* HgZnSeS (R3m, rhombohedral), mobile holes (h⁺): HSE06 with spin–orbit coupling Seebeck coefficient at 300 K (doping 1e+18 per cm³) 501 μV/K, Seebeck coefficient at 300 K (doping 1e+19 per cm³) 310 μV/K, Seebeck coefficient at 300 K (doping 1e+20 per cm³) 147 μV/K, Seebeck coefficient at 300 K (doping 1e+21 per cm³) 54 μV/K
* G-La2Si2O7 (P21/c), electrons: r2SCAN with spin–orbit coupling (remark: The electrons are so heavy that they may hop rather than move in bands, which the calculation assumes) Seebeck coefficient at 300 K (doping 1e+18 per cm³) -756 μV/K, Seebeck coefficient at 300 K (doping 1e+19 per cm³) -558 μV/K, Seebeck coefficient at 300 K (doping 1e+20 per cm³) -360 μV/K, Seebeck coefficient at 300 K (doping 1e+21 per cm³) -164 μV/K
* MgS₂ (Pa3̄, cubic), electron carriers: r2SCAN with spin–orbit coupling Seebeck coefficient at 300 K (doping 1e+18 per cm³) -664 μV/K, Seebeck coefficient at 300 K (doping 1e+19 per cm³) -466 μV/K, Seebeck coefficient at 300 K (doping 1e+20 per cm³) -272 μV/K, Seebeck coefficient at 300 K (doping 1e+21 per cm³) -107 μV/K
* ZnAuF5 (P-1), holes: r2SCAN with spin–orbit coupling Seebeck coefficient at 300 K (doping 1e+18 per cm³) 670 μV/K, Seebeck coefficient at 300 K (doping 1e+19 per cm³) 473 μV/K, Seebeck coefficient at 300 K (doping 1e+20 per cm³) 283 μV/K, Seebeck coefficient at 300 K (doping 1e+21 per cm³) 124 μV/K
* ScGeF₇ (P2₁/m, monoclinic), mobile holes (h⁺): HSE06 with spin–orbit coupling (remark: The holes are so heavy that they may hop rather than move in bands, which the calculation assumes) Seebeck coefficient at 300 K (doping 1e+18 per cm³) 708 μV/K, Seebeck coefficient at 300 K (doping 1e+19 per cm³) 510 μV/K, Seebeck coefficient at 300 K (doping 1e+20 per cm³) 315 μV/K, Seebeck coefficient at 300 K (doping 1e+21 per cm³) 147 μV/K
* Na3Bi (Fm-3m), electrons: HSE06 with spin–orbit coupling Seebeck coefficient at 300 K (doping 1e+18 per cm³) -77 μV/K, Seebeck coefficient at 300 K (doping 1e+19 per cm³) -53 μV/K, Seebeck coefficient at 300 K (doping 1e+20 per cm³) -56 μV/K
* MgZn₂N₂ (P3̄m1, trigonal), electron carriers: HSE06 with spin–orbit coupling Seebeck coefficient at 300 K (doping 1e+18 per cm³) -251 μV/K, Seebeck coefficient at 300 K (doping 1e+19 per cm³) -92 μV/K, Seebeck coefficient at 300 K (doping 1e+20 per cm³) -25 μV/K
* rh-In₂O₃, mobile holes (h⁺): HSE06 with spin–orbit coupling Seebeck coefficient at 300 K (doping 1e+18 per cm³) 820 μV/K, Seebeck coefficient at 300 K (doping 1e+19 per cm³) 622 μV/K, Seebeck coefficient at 300 K (doping 1e+20 per cm³) 424 μV/K, Seebeck coefficient at 300 K (doping 1e+21 per cm³) 229 μV/K
* Pt₂S₃ (R3̄m, rhombohedral), mobile holes (h⁺): HSE06 with spin–orbit coupling Seebeck coefficient at 300 K (doping 1e+18 per cm³) 5 μV/K, Seebeck coefficient at 300 K (doping 1e+19 per cm³) 5 μV/K, Seebeck coefficient at 300 K (doping 1e+20 per cm³) 5 μV/K, Seebeck coefficient at 300 K (doping 1e+21 per cm³) 4 μV/K
* BaBiO₂Cl (Cmcm, orthorhombic), electron carriers: r2SCAN with spin–orbit coupling Seebeck coefficient at 300 K (doping 1e+18 per cm³) -604 μV/K, Seebeck coefficient at 300 K (doping 1e+19 per cm³) -407 μV/K, Seebeck coefficient at 300 K (doping 1e+20 per cm³) -215 μV/K, Seebeck coefficient at 300 K (doping 1e+21 per cm³) -61 μV/K
* Ag₃Co(CN)₆ (P3̄1m, trigonal), mobile holes (h⁺): r2SCAN with spin–orbit coupling Seebeck coefficient at 300 K (doping 1e+18 per cm³) 623 μV/K, Seebeck coefficient at 300 K (doping 1e+19 per cm³) 426 μV/K, Seebeck coefficient at 300 K (doping 1e+20 per cm³) 245 μV/K, Seebeck coefficient at 300 K (doping 1e+21 per cm³) 106 μV/K
* NaDySe₂ (R3̄m, rhombohedral), mobile holes (h⁺): r2SCAN with spin–orbit coupling Seebeck coefficient at 300 K (doping 1e+18 per cm³) 456 μV/K, Seebeck coefficient at 300 K (doping 1e+19 per cm³) 266 μV/K, Seebeck coefficient at 300 K (doping 1e+20 per cm³) 127 μV/K, Seebeck coefficient at 300 K (doping 1e+21 per cm³) 45 μV/K
* ZnGe₂F₆ (C2/c, monoclinic), mobile holes (h⁺): r2SCAN with spin–orbit coupling Seebeck coefficient at 300 K (doping 1e+18 per cm³) 586 μV/K, Seebeck coefficient at 300 K (doping 1e+19 per cm³) 389 μV/K, Seebeck coefficient at 300 K (doping 1e+20 per cm³) 200 μV/K, Seebeck coefficient at 300 K (doping 1e+21 per cm³) 55 μV/K
* Mo₃Te₂Se₂S₂ (P3m1, trigonal), electron carriers: r2SCAN with spin–orbit coupling (remark: The undoped crystal's own electrons and holes change the coefficient by 10 μV/K or more up to 10²⁰ per cm³ at 300 K, up to 10²⁰ at 600 K and up to 10²⁰ at 900 K, and the second set's often at heavier doping and lower temperature too. Those values, of which some even have their sign reversed, hang on the overlap, and on giving electrons and holes the same relaxation time. r2SCAN can close a real gap. HSE06 gives these bands no gap) Seebeck coefficient at 300 K (doping 1e+18 per cm³) 23 μV/K, Seebeck coefficient at 300 K (doping 1e+19 per cm³) 20 μV/K, Seebeck coefficient at 300 K (doping 1e+20 per cm³) -15 μV/K, Seebeck coefficient at 300 K (doping 1e+21 per cm³) -12 μV/K
* CdZnO2 (Pmn21), electrons: HSE06 with spin–orbit coupling Seebeck coefficient at 300 K (doping 1e+18 per cm³) -286 μV/K, Seebeck coefficient at 300 K (doping 1e+19 per cm³) -116 μV/K, Seebeck coefficient at 300 K (doping 1e+20 per cm³) -32 μV/K
* BaBeSiO₄ (Cm, monoclinic), electron carriers: r2SCAN with spin–orbit coupling Seebeck coefficient at 300 K (doping 1e+18 per cm³) -408 μV/K, Seebeck coefficient at 300 K (doping 1e+19 per cm³) -216 μV/K, Seebeck coefficient at 300 K (doping 1e+20 per cm³) -70 μV/K
* DyIr₃B₂ (P6/mmm, hexagonal), electron carriers: r2SCAN with spin–orbit coupling (remark: The undoped crystal's own electrons and holes change the coefficient by 10 μV/K or more up to 10²¹ per cm³ at 300 K, up to 10²¹ at 600 K and up to 10²¹ at 900 K, and the second set's often at heavier doping and lower temperature too. Those values hang on the overlap, and on giving electrons and holes the same relaxation time. r2SCAN can close a real gap. In the DFT code and without spin-orbit coupling, HSE06 gives these bands no gap) Seebeck coefficient at 300 K (doping 1e+18 per cm³) -11 μV/K, Seebeck coefficient at 300 K (doping 1e+19 per cm³) -11 μV/K, Seebeck coefficient at 300 K (doping 1e+20 per cm³) -11 μV/K, Seebeck coefficient at 300 K (doping 1e+21 per cm³) -13 μV/K
* In3GaP4 (P-43m), electrons: HSE06 with spin–orbit coupling Seebeck coefficient at 300 K (doping 1e+18 per cm³) -204 μV/K, Seebeck coefficient at 300 K (doping 1e+19 per cm³) -68 μV/K, Seebeck coefficient at 300 K (doping 1e+20 per cm³) -35 μV/K
* Mg(BF₄)F (C2/c, monoclinic), mobile holes (h⁺): HSE06 with spin–orbit coupling (remark: The holes are so heavy that they may hop rather than move in bands, which the calculation assumes) Seebeck coefficient at 300 K (doping 1e+18 per cm³) 852 μV/K, Seebeck coefficient at 300 K (doping 1e+19 per cm³) 654 μV/K, Seebeck coefficient at 300 K (doping 1e+20 per cm³) 455 μV/K, Seebeck coefficient at 300 K (doping 1e+21 per cm³) 256 μV/K
* AuF (P2₁/m, monoclinic), electron carriers: HSE06 with spin–orbit coupling Seebeck coefficient at 300 K (doping 1e+18 per cm³) -266 μV/K, Seebeck coefficient at 300 K (doping 1e+19 per cm³) -395 μV/K, Seebeck coefficient at 300 K (doping 1e+20 per cm³) -210 μV/K, Seebeck coefficient at 300 K (doping 1e+21 per cm³) -70 μV/K
* Ca₂SeS (R3̄m, rhombohedral), electron carriers: r2SCAN with spin–orbit coupling Seebeck coefficient at 300 K (doping 1e+18 per cm³) -500 μV/K, Seebeck coefficient at 300 K (doping 1e+19 per cm³) -304 μV/K, Seebeck coefficient at 300 K (doping 1e+20 per cm³) -128 μV/K, Seebeck coefficient at 300 K (doping 1e+21 per cm³) -33 μV/K
* anti-Ruddlesden–Popper Ba₄As₂O, electron carriers: HSE06 with spin–orbit coupling Seebeck coefficient at 300 K (doping 1e+18 per cm³) -347 μV/K, Seebeck coefficient at 300 K (doping 1e+19 per cm³) -163 μV/K, Seebeck coefficient at 300 K (doping 1e+20 per cm³) -47 μV/K
* CaBi₂F₁₂ (P1̄, triclinic), electron carriers: HSE06 with spin–orbit coupling Seebeck coefficient at 300 K (doping 1e+18 per cm³) -508 μV/K, Seebeck coefficient at 300 K (doping 1e+19 per cm³) -312 μV/K, Seebeck coefficient at 300 K (doping 1e+20 per cm³) -136 μV/K, Seebeck coefficient at 300 K (doping 1e+21 per cm³) -28 μV/K
* ZrP₂S₆ (P4₂/m, tetragonal), mobile holes (h⁺): HSE06 with spin–orbit coupling Seebeck coefficient at 300 K (doping 1e+18 per cm³) 618 μV/K, Seebeck coefficient at 300 K (doping 1e+19 per cm³) 420 μV/K, Seebeck coefficient at 300 K (doping 1e+20 per cm³) 225 μV/K, Seebeck coefficient at 300 K (doping 1e+21 per cm³) 60 μV/K